[r2SCAN+rVV10 on rescaled rev-vdW-DF2 geometries] substitutional Br on one Si site 0.6 Å below the Si-terminated C54-TiSi₂(111) surface, axes a < b < c, Br relaxes off the site (remark: the same calculation in rev-vdW-DF2 missed its lab check on pure metals; the clean surface is partly reconstructed): substitution energy of Br for Si (Br referenced to gas-phase HBr minus ½ H₂, Si to solid Si) = -0.87 eV, E_segr from a like site at 4.4 Å depth to this site (negative if exothermic) = -3.22 eV
[r2SCAN+rVV10] a free-standing (001) film of 6 cation layers cut from polar orthorhombic (Pca21) Hf0.5Zr0.5O2, polar axis c, Hf and Zr in alternate planes, 1×2 cell, with 1 × (O²⁻ added on the positive face and O²⁻ taken off on the negative face) per 53 Å² cell (remark: not checked against measurements; it may have no barrier to the lower form; only metastable): γ_surf (mean of both faces) = 2.21 J m⁻², energy with respect to the bulk monoclinic (P21/c) phase = 647.8 meV per cation, E_rel with respect to the lowest minimum located for this film = 45 meV per cation, vacuum level on the side the polarization points toward minus that on the opposite side = -0.64 eV
[ωB97M-V/SMD//B3LYP-D4] the aqueous cleavage of the Si-N bond of Si(NH2)3-N(CH3)SiH3 (a cluster model of SiCN) by HF, 3 further explicit waters, etchant at 1 mol/L, associative path (remark: this method missed its lab check): G(reactant complex) − G(separated reactants) at 25 °C = -3.2 kJ mol⁻¹, Gibbs energy of activation Δ‡G for TS1 measured from the isolated reactants (formation of the Si-F bond, 25 °C) = 13.0 kJ mol⁻¹, Gibbs free energy at 25 °C of adduct intermediate Int1 referenced to the infinitely separated reactants = -38.2 kJ mol⁻¹, ΔG of the second intermediate vs. separated reactants (adduct, 25 °C) = 4.6 kJ mol⁻¹, ΔG(TS3, H transfer) vs. separated reactants at 25 °C = 8.1 kJ mol⁻¹, Gibbs energy of the third reaction intermediate (adduct) minus the summed Gibbs energies of the individual reactants at 25 °C = -13.1 kJ mol⁻¹
[HSE06] single Si vacancy in the near-interface region of Si₃N₄ on (001)-oriented Si, 2.5 Å into the Si from interface 2, at a site bonded to 4 Si, Fermi level at the VBM of Si, against Si (remark: one site in one model; includes a wider rearrangement of the stack; not converged with the cell's size; not checked against measurements): formation energy for a defect charge of -1 = 2.50 eV